| Crystal | Space group | Case | Method | Remark | Work function [eV] |
|---|---|---|---|---|---|
| AgGa₃Al (10-10) surface | P6₃mc | 7.7 Å thin film | r²SCAN | - | 4.12 |
| Zr₂Ir₆B (111) surface | Fm-3m | 18.6 Å thin film | HSEsol | - | 5.39 |
| Nb₄O₅ (001) surface | P4₂/nmc | 9.6 Å thin film | r²SCAN | - | 4.19 |
| manganese dioxide (MnO₂) | - | (001)-oriented film, approximately 10 Å thick | PBEsol | not the ground state | 6.66 |
| Ru₃Rh₂CoAl₆ (001) surface | Immm | 12.5 Å thin film | WC | - | 4.72 |
| ordered ZrIn₀.₅Al₀.₅ (100) surface | I4/mmm | 8.6 Å thin film | r²SCAN | - | 3.84 |
| Cu₂In (001) surface | Cmcm | 10.7 Å thin film | r²SCAN+D4 | doubtful | 4.54 |
| Zr₂NbRh (110) surface | P4/mmm | 9.3 Å thin film | r²SCAN+SOC | - | 3.97 |
| CuNb₂Se₆ | C2/m | 2D form, N = 2 layers | vdW-DF-cx | - | 5.18 |
| ScNbRuRh | F-43m | (110) surface, 13.4 Å film | r²SCAN+D3(BJ)-ATM | - | 4.26 |
| RuNiSi (100) surface | Pnma | 8.2 Å thin film | r²SCAN+rVV10 | - | 4.38 |
| CaIr₂SiGe (100) surface | I4mm | 6.2 Å thin film | r²SCAN | - | 4.40 |
| PtNiCu₆ (010) surface | C2/m | 9.1 Å thin film | WC | - | 4.90 |
| VMo₂ (110) surface | Cmcm | 12.0 Å thin film | PBEsol | - | 3.84 |
| In₈Al | - | (100)-oriented film, approximately 10 Å thick | GAM | - | 3.69 |
| HfZr₂N (100) surface | Cmc2₁ | 6.4 Å thin film | r²SCAN+SOC | - | 3.13 |